Calculated properties

Formula	System	Method	Remark	Result
periodic anatase TiO2/ZrO2 (001) heterostructure	2 then 1 cation planes, unstressed, s.g. C2/c, ideal-anatase setting with a ≤ b, monodomain, 0 K, at constant strain	DFT-PBEsol	the same calculation in r2SCAN+rVV10 missed its lab check	mean zero-frequency dielectric permittivity ε(0) 40.5; static dielectric constant perpendicular to the layers 23.0; static κ along the a axis 49.2; total (electronic + ionic) dielectric constant along b 49.2; c-axis static dielectric constant 23.0
tetragonal (P42/nmc) phase of ZrO2 doped with Sc on 12.5% of cation sites, with 3.12% of the O sites vacant for charge compensation	+2% biaxial strain relative to the polar phase's (001) plane, lowest-energy orientation for this phase, one Zr28Sc4O62 SQS cell	DFT (LDA)	the same calculation in r2SCAN+rVV10 missed its lab check; the tetragonal cell is distorted, and is tetragonal only on average	mean static dielectric constant at fixed strain 18.1; ε⊥ at constant strain (4-fold axis in-plane) 19.1; smallest principal component of the clamped static dielectric tensor 15.5; intermediate principal low-frequency dielectric constant at constant strain, ionic plus electronic 19.4; highest principal static relative permittivity at constant strain 19.6
perovskite SrZrO3 with 1 Zr vacancy and 2 O vacancies in 8 formula units	lowest arrangement found, stress-free, space group P1, pseudocubic axes a ≤ b ≤ c, single domain at 0 K and fixed strain	r²SCAN+rVV10 with PBEsol's Born charges and ε∞	this method missed its lab check; the perovskite cell is partly reconstructed	mean zero-frequency dielectric permittivity ε(0) 20.8; static κ along the a axis 17.3; total (electronic + ionic) dielectric constant along b 21.7; c-axis static dielectric constant 23.3
Ruddlesden-Popper Sr5Ti4O13 with 1 Hf for Ti in 2 formula units	stress-free, space group P1, the ideal Ruddlesden-Popper cell's axes a ≤ b, single domain at 0 K and fixed strain	DFT-PBEsol	the same calculation in r2SCAN+rVV10 missed its lab check; a very soft mode makes the permittivity uncertain along one axis; functionals disagree on whether it's polar; the cell is polar, so this may be a frozen ferroelectric's response	mean zero-frequency dielectric permittivity ε(0) 243; static κ along the a axis 327; total (electronic + ionic) dielectric constant along b 344; c-axis static dielectric constant 57.8
ZrO2 in the polar orthorhombic Pca2_1 structure with Y replacing 12.5% and Si replacing 6.25% of the cations, charge-balanced by vacancies on 3.12% of the O sites	σ = 0, single SQS configuration, Zr26Y4Si2O62	DFT-r2SCAN	-	mean static dielectric constant at fixed strain 29.5; static dielectric constant for E ∥ a (long axis), clamped cell 22.8; κ along b (static, fixed strain) 27.5; static dielectric constant along the polar c axis at fixed strain 38.3
monoclinic P21/c HfO2 co-doped with Sr (6.25%) and W (6.25%) on the cation sublattice	σ = 0, single SQS configuration, Hf28Sr2W2O64	DFT-r2SCAN	-	mean static dielectric constant at fixed strain 20.0; smallest principal component of the clamped static dielectric tensor 16.2; intermediate principal low-frequency dielectric constant at constant strain, ionic plus electronic 21.1; highest principal static relative permittivity at constant strain 22.9
monoclinic P21/c Hf0.75Zr0.25O2 with 12.5% cation-site Gd doping and 3.12% of O sites vacant for charge compensation	σ = 0, single SQS configuration, Hf21Zr7Gd4O62	DFT-r2SCAN	-	mean static dielectric constant at fixed strain 18.3; smallest principal component of the clamped static dielectric tensor 15.8; intermediate principal low-frequency dielectric constant at constant strain, ionic plus electronic 18.8; highest principal static relative permittivity at constant strain 20.3
tetragonal (P42/nmc) phase of HfO2 doped with Lu on 6.25% of cation sites, with 1.56% of the O sites vacant for charge compensation	-2% biaxial strain relative to the polar phase's (111) plane, lowest-energy orientation for this phase, one Hf30Lu2O63 SQS cell	DFT-r2SCAN	the same calculation in r2SCAN+rVV10 missed its lab check; the tetragonal cell is distorted, and is tetragonal only on average	mean static dielectric constant at fixed strain 30.1; strain-clamped static relative permittivity normal to the film, c axis at about 55° to the normal 26.8; smallest principal component of the clamped static dielectric tensor 17.9; intermediate principal low-frequency dielectric constant at constant strain, ionic plus electronic 31.1; highest principal static relative permittivity at constant strain 41.3
Hf0.5Zr0.5O2 in the tetragonal P42/nmc structure with Y replacing 12.5% of the cations and F replacing 6.25% of the anions	σ = 0, single SQS configuration, Hf14Zr14Y4O60F4	DFT-HSE06	the same calculation in r2SCAN+rVV10 missed its lab check; the tetragonal cell is distorted, and is tetragonal only on average; the cell is held, and may deform if free; linear only in small fields; functionals disagree widely	mean static dielectric constant at fixed strain 27.3; smallest principal component of the clamped static dielectric tensor 19.7; intermediate principal low-frequency dielectric constant at constant strain, ionic plus electronic 28.9; highest principal static relative permittivity at constant strain 33.5
monoclinic P21/c HfO2 with 6.25% cation-site Na doping and 4.69% of O sites vacant for charge compensation	σ = 0, single SQS configuration, Hf30Na2O61	DFT (LDA)	-	mean static dielectric constant at fixed strain 16.5; smallest principal component of the clamped static dielectric tensor 14.1; intermediate principal low-frequency dielectric constant at constant strain, ionic plus electronic 17.3; highest principal static relative permittivity at constant strain 18.1
ZrO2:(Ba,Ta) in the polar Pca2₁ phase, on 6.25% and 12.5% of cation sites respectively	σ = 0, single SQS configuration, Zr26Ta4Ba2O64	DFT-PBEsol	-	mean static dielectric constant at fixed strain 28.8; static dielectric constant for E ∥ a (long axis), clamped cell 25.3; κ along b (static, fixed strain) 32.2; static dielectric constant along the polar c axis at fixed strain 29.0
8-formula-unit perovskite SrZrO3 cell containing 1 Bi and 1 Na in place of Sr atoms	most favorable arrangement found, cell and ions relaxed, space group P1, pseudo-cubic axes with a ≤ b ≤ c, monodomain fixed-strain response at 0 K	r²SCAN+rVV10 with PBEsol's Born charges and ε∞	this method missed its lab check; functionals give different space groups; the cell is polar, so this may be a frozen ferroelectric's response; its force constants are noisier than usual	mean zero-frequency dielectric permittivity ε(0) 43.8; static κ along the a axis 39.1; total (electronic + ionic) dielectric constant along b 50.6; c-axis static dielectric constant 41.5
B1 CaO with 2 substitutional Mg on the Ca sublattice per 16-formula-unit supercell	one quasi-random cell, stress-free, space group Fmmm, pseudocubic axes a ≤ b ≤ c, single domain at 0 K and fixed strain	r²SCAN+rVV10 with PBEsol's Born charges and ε∞	this method missed its lab check	mean zero-frequency dielectric permittivity ε(0) 16.7; static κ along the a axis 16.5; total (electronic + ionic) dielectric constant along b 16.8; c-axis static dielectric constant 16.8
rutile TiO2/SnO2 (101) superlattice	alternating 3 and 1 cation planes, relaxed to zero stress, space group P21/c, ideal rutile axes, single-domain response at constant strain and 0 K	DFT (LDA)	the same calculation in r2SCAN+rVV10 missed its lab check; the rutile cell can't hold a distortion that may lower it; functionals disagree on whether it's polar; undoped rutile TiO2 comes out much too soft	mean zero-frequency dielectric permittivity ε(0) 91.1; static dielectric constant perpendicular to the layers 42.2; static κ along the a axis 107; total (electronic + ionic) dielectric constant along b 85.9; c-axis static dielectric constant 80.4
monoclinic P21/c HfO2 co-doped with Sc (3.12%) and P (3.12%) on the cation sublattice	σ = 0, single SQS configuration, Hf30ScPO64	DFT-HSE06	-	mean static dielectric constant at fixed strain 16.7; smallest principal component of the clamped static dielectric tensor 14.6; intermediate principal low-frequency dielectric constant at constant strain, ionic plus electronic 17.0; highest principal static relative permittivity at constant strain 18.5
monoclinic P21/c Hf0.5Zr0.5O2 co-doped with Ga (9.38%) and P (9.38%) on the cation sublattice	σ = 0, single SQS configuration, Hf13Zr13Ga3P3O64	DFT-PBEsol	-	mean static dielectric constant at fixed strain 18.7; smallest principal component of the clamped static dielectric tensor 16.2; intermediate principal low-frequency dielectric constant at constant strain, ionic plus electronic 18.0; highest principal static relative permittivity at constant strain 22.1
CaTiO3 perovskite with 1 Ca→K and 1 Ti→Ta substitutions per 8 formula units	single stress-free SQS, space group P1, pseudocubic axes a ≤ b ≤ c, single-domain response at 0 K and constant strain	r²SCAN+rVV10 with PBEsol's Born charges and ε∞	this method missed its lab check; the perovskite cell's tilts and polarity may come from its cation order; the cell is polar, so this may be a frozen ferroelectric's response; r2SCAN+rVV10 overestimates undoped CaTiO3's permittivity	mean zero-frequency dielectric permittivity ε(0) 177; static κ along the a axis 202; total (electronic + ionic) dielectric constant along b 236; c-axis static dielectric constant 91.4
monoclinic P21/c HfO2 co-doped with Al (3.12%) and P (3.12%) on the cation sublattice	σ = 0, single SQS configuration, Hf30AlPO64	DFT-PBEsol	-	mean static dielectric constant at fixed strain 18.5; smallest principal component of the clamped static dielectric tensor 15.7; intermediate principal low-frequency dielectric constant at constant strain, ionic plus electronic 19.1; highest principal static relative permittivity at constant strain 20.5
perovskite SrZrO3 with 2 Sc for Zr and 1 O vacancy in 8 formula units	lowest arrangement found, stress-free, space group Pm, pseudocubic axes a ≤ b ≤ c, single domain at 0 K and fixed strain	DFT (LDA)	the same calculation in r2SCAN+rVV10 missed its lab check	mean zero-frequency dielectric permittivity ε(0) 27.8; static κ along the a axis 30.4; total (electronic + ionic) dielectric constant along b 26.3; c-axis static dielectric constant 26.5